Calculated properties

Calculations on an In atom (neighbours O at 2.04, 2.09, 2.12 and 2.23 Å; nearest metal Ga at 2.95 Å; 2.37 Å from the defect) at an O vacancy (charge +1; the missing O was bonded to 1 In, 1 Ga and 1 Zn; nearest metals Ga at 1.7 Å, Zn at 2.1 Å, In at 2.4 Å, Zn at 3.0 Å and Ga at 3.5 Å) in am-InGaZnO₄ with r²SCAN (remark: a learned potential made the glass; this form is never the stable one in HSE06) yield an integrated s spin density within the atom's PAW sphere of 0.006 electrons, a p-projected spin density integrated over the atomic PAW sphere of 0.007 electrons and a spin-up minus spin-down d occupation in the atom's PAW sphere of 0.007 electrons.
With RPBE//rev-vdW-DF2, we obtain for Al(Me-amd)Cl adsorbed on Al/Sc-terminated Al3Sc(111) (Me-amd: N,N'-dimethylacetamidinate) (remark: the same calculation in rev-vdW-DF2 missed its lab check) an E_f [Al(s)/CH₄(g)/NH₃(g)/HCl(g)/H₂(g) references] of 2.88 eV.
With transition-state theory on optB88-vdW//r2SCAN+rVV10, we obtain for the reaction MoOCl4 → MoCl4* + O* on bare molybdenum(110) (1.12 nm² cell, gas at 10 Pa) (remark: r2SCAN+rVV10 missed its lab check on sticking probabilities; a higher saddle may lie on the way; a lower, reacted state exists; a structure isn't fully relaxed; an unconfirmed saddle; with estimated vibrations) a log10(r_net / s⁻¹) per site at 150 °C, competing reactions neglected of 4.2, a log10(r_net / s⁻¹) per site at 250 °C, competing reactions neglected of 4.2, a log10(r_net / s⁻¹) per site at 350 °C, competing reactions neglected of 4.1 and a log10(r_net / s⁻¹) per site at 450 °C, competing reactions neglected of 4.1.
Calculations on [WF₄(OH)(H₂O)] in water (octahedral, doublet) with ωB97M-V/SMD//B3LYP-D4 with no outer waters yield a W partial atomic charge (IAO) of 2.18 e, an average intrinsic atomic orbital (IAO) charge per F ligand of -0.56 e, a q_IAO(OH ligand) of -0.19 e, an OH2 ligand group charge from intrinsic atomic orbital analysis of 0.24 e, a max q_IAO(H) of 0.463 e and a W spin population of 0.89.
With r²SCAN, we obtain for a Zn atom (neighbours O at 1.94, 1.96, 2.00 and 2.09 Å; nearest metal Ga at 2.86 Å; 4.67 Å from the defect) at an O vacancy holding one H (charge 0; as H on metal; the missing O was bonded to 1 Ga and 3 Zn; nearest metals Ga at 1.7 Å, Zn at 2.1 Å, Zn at 2.1 Å, Zn at 2.5 Å and Ga at 3.2 Å) in amorphous oxide of Ga and Zn in the atomic ratio 1:5 (remark: a learned potential made the glass; this form is never the stable one in HSE06) an integrated s spin density within the atom's PAW sphere of 0.001 electrons, a p-projected spin density integrated over the atomic PAW sphere of 0.001 electrons and a spin-up minus spin-down d occupation in the atom's PAW sphere of 0.002 electrons.
With RPBE on r2SCAN geometries, we obtain for tin diffusion by exchange with a vacancy in ZrN [#225] (on N's site, paired with a vacancy of N) (remark: the same calculation in r2SCAN missed its lab check) an activation energy for diffusion with a frozen-in vacancy concentration of 2.62 eV.
With optB88-vdW//rev-vdW-DF2, we obtain for the dissociation of adsorbed AlH(N(CH₃)₃) into adsorbed AlH and adsorbed N(CH₃)₃ on Al-terminated Al₃Ta(110) (remark: the same calculation in rev-vdW-DF2 missed its lab check) an activation barrier relative to the adsorbed reactant of 0.66 eV.
With PBE0-D3(BJ)//ωB97X-D3(BJ), we obtain for the gas-phase ion-pair formation e⁻ + ZrH3Cl → ZrH3⁺ + Cl⁻ + e⁻ (remark: not checked against measurements) a minimum energy thermochemically required for the reaction at 0 K of 9.17 eV.